DFT results

According to r²SCAN with spin–orbit coupling + Boltzmann transport with a constant mean free path, Pt2Te3 in No. 166 (structure optimized with r2SCAN) (remark: not checked against measurements; without dispersion, so weakly bound layers or chains may lie too far apart) has a Δρ⊥/ρ0 (orbital, averaged over three axes, Bλ = 100 T·nm) of 2.0 %, a Δρ⊥/ρ0 (orbital, averaged over three axes, Bλ = 1000 T·nm) of 73 %, a longitudinal orbital MR ratio [ρ(B) − ρ(0)]/ρ(0) at Bℓ = 100 T nm, three-axis mean of 2.7 % and a longitudinal orbital MR ratio [ρ(B) − ρ(0)]/ρ(0) at Bℓ = 1000 T nm, three-axis mean of 78 %.

According to LAK on r²SCAN geometries, a Ga atom (bonded to 4 O; 3.91 Å from the defect) at an O vacancy holding two H (charge 0; as two H on metals; the missing O was bonded to 2 In and 1 Ga; nearest metals Ga at 1.7 Å, In at 2.0 Å, In at 2.4 Å, Ga at 3.3 Å and Zn at 3.8 Å) in low-density amorphous InGaZnO4 (4.75 g/cm³) (remark: such values missed their lab check; a learned potential made the glass) has a gallium-71 quadrupolar coupling C_Q of 21.6 MHz.

According to ωB97X-D3(BJ), the transition-state structure for vapor-phase formation of WCl4F and SiCl(OSiH3)3 from WCl5 and SiF(OSiH3)3 (doublet path; second reactant: a molecular model of a fluoride; surface modeled: silica) has an incipient Si–Cl bond distance of 2.42 Å and a Mayer bond order of the forming Si-Cl bond of 0.53.

According to scalar-relativistic r²SCAN, the iron–copper neutral-atom pair in isolation (lowest-lying electronic state obtained) has a highest occupied one-electron energy level at an internuclear separation of 2 Å of -4.26 eV.

At the PBEsol level, wurtzite AlN with 12.5% Mg and 12.5% Ti on the cation sublattice (unstressed, disorder represented by a single Al36Mg6Ti6N48 quasirandom cell) shows a static dielectric constant perpendicular to c at fixed strain of 9.58 and a low-frequency dielectric constant for E ∥ c, clamped cell of 12.33.

At the RPBE//rev-vdW-DF2 level, the reaction 4 CoAl(s) + CoH(PF3)4(g) → 4 AlF3(s) + Co2P(s) + 3 CoP(s) + 1/2 H2(g) (remark: this method missed its lab check, putting depositions too far uphill) shows a ΔE_rxn (electronic) of -15.54 eV, a ΔrG at 200 °C, pi = 1 bar for every gas of -14.29 eV, a ΔrG at 300 °C, pi = 1 bar for every gas of -14.03 eV and a ΔrG at 400 °C, pi = 1 bar for every gas of -13.77 eV.

According to rev-vdW-DF2, H-covered Ir(111) surface (atomic H adlayer) (slab cell with a surface area of 1.03 nm²) has a work function Φ at 23.3 nm⁻² of 4.86 eV and an average net Bader charge on each adsorbate at 23.3 nm^-2 of -0.05 e.

According to DD-PBE0 on HSE06 geometries, Cl on C's site next to interstitial H in 4H-SiC in P63mc (4H polytype, charge +1, spin 1/2, on the quasi-cubic site of C, about C1 symmetry) has an integrated spin density summed over all C sites of 0.25 electrons, an integrated spin density summed over all Cl sites of 0.02 electrons, an integrated spin density summed over all H sites of 0.00 electrons and an integrated spin density summed over all Si sites of 0.72 electrons.

According to r²SCAN+rVV10//rev-vdW-DF2, solid Ti(C8H11)Br3 (C8H11 has SMILES Cc1cc[c-](C)c1C) (molecular crystal in the P-1 structure, primitive cell of 2 formula units) (remark: the same calculation in rev-vdW-DF2 missed its lab check on differences between like compounds) has a sublimation energy excluding zero-point and thermal contributions of 108.5 kJ mol⁻¹ and a latent heat of sublimation at 298 K of 104.4 kJ mol⁻¹.

According to HSE06-D3(BJ)//r²SCAN+rVV10, the etch step (*Ge)(*Si)SiCl2 → the surface without it + SiCl2(g) (SiCl2 leaving; once the site has reacted with 1 HCl) on Si0.5Ge0.5(100)-(2×1), with one Cl on each dimer atom (1.22 nm² cell) (remark: r2SCAN+rVV10 missed its lab check on barriers; a lower path may exist; includes the strain of a crowded layer; one random arrangement of the alloy; the product is barely a minimum; the saddle may be that of another motion) has a transition-state energy relative to the adsorbed products of 0.02 eV.

At the rev-vdW-DF2 level, the band of the rock of NH2 bonded to Si (mixed with the rock of CH2 bonded to C and N; rock of CH3 bonded to C; the 3rd highest in wavenumber of 3 such; one mode per cell) at the reacting site after the step N-H* + Hf(NEtMe)4 → N-Hf(NEtMe)3* + HNEtMe on NH2/NH-terminated β-Si3N4(0001) (6.0 NH2 nm⁻², 6.0 NH nm⁻²) (1.5 nm² per periodic cell) (remark: such values missed their lab check in r2SCAN+rVV10; the product may have lower forms) shows a harm. freq. of 781 cm⁻¹.

At the r²SCAN-D4//ωB97X-D3(BJ) level, gaseous ZnMe(hmds) (name: (bis(trimethylsilyl)amido)(methyl)zinc) (remark: not checked against measurements) shows an IP_vert of 7.95 eV and an adiabatic IE of 7.65 eV.

At the BEEF-vdW on rescaled rev-vdW-DF2 geometries level, S-substituted Mo(110) (one host atom replaced in the top layer) (S moves off-site on relaxation) (remark: the same calculation in rev-vdW-DF2 missed its lab check on pure metals) shows a substitutional formation energy E_f (μ_S from gaseous H2S minus H2, μ_Mo from bulk solid Mo) of -1.55 eV and a segregation energy ΔE_seg referenced to a like site 4.4 Å beneath the surface (negative values favour this site) of -2.86 eV.

At the transition-state theory on optB88-vdW//r²SCAN+rVV10 level, (cyclopentadienyl)tris(dimethylamido)hafnium adsorbed on a full inhibitor layer of aniline (bound by aniline + OH* → C6H6N* + H2O; 4.2 per nm²) on a-HfO2 (6.7 OH/nm²) (in-plane cell area 1.19 nm²) (remark: not checked against measurements; one patch of a glass that a learned potential made; with estimated vibrations) shows a lg(k_des/s⁻¹), molecular desorption, T = 150 °C of 9.0, a lg(k_des/s⁻¹), molecular desorption, T = 250 °C of 11.0 and a lg(k_des/s⁻¹), molecular desorption, T = 350 °C of 12.3.

According to binary-encounter-Bethe (BEB) theory on Hartree-Fock orbitals with an ωB97M-V threshold, gaseous Sn(acac) (name: (acetylacetonato)tin) (remark: not checked against measurements) has an electron-impact ionisation rate coefficient for Maxwellian electrons at kT = 2 eV of 2.2e-15 m³/s, an electron-impact ionisation rate coefficient for Maxwellian electrons at kT = 3 eV of 8.9e-15 m³/s, an electron-impact ionisation rate coefficient for Maxwellian electrons at kT = 5 eV of 3.6e-14 m³/s and an electron-impact ionisation rate coefficient for Maxwellian electrons at kT = 10 eV of 1.4e-13 m³/s.

According to HSE06 ΔSCF on r²SCAN+rVV10 geometries, a C atom (bonded to 3 H and N; one of 2 alike) of intact adsorbed SiMe3(NMe2) on bare monoclinic ZrO2(-111) (coverage 0.75 per nm²) (remark: its lab check passed, but had no case like this) has a C 1s binding energy (referenced to the vacuum level of the adsorbate-free surface, calibrated to one measured line) of 290.71 eV.